A Cl atom (in Cl3Ti; bonded to Ti) of the adsorbed product of the step TiCl4 → TiCl3* + Cl* on bare Pt(111) slab (coverage 0.94 × 10¹⁴ cm⁻²) was studied in r2SCAN ΔSCF on r2SCAN+rVV10 geometries (remark: its lab check passed, but had no case like this; the program warned about the relaxation's electronic state; the product may have lower forms), where its Cl 2p3/2 core-level binding energy (CLBE, Fermi-level reference, aligned to one measured peak) equals 197.98 eV.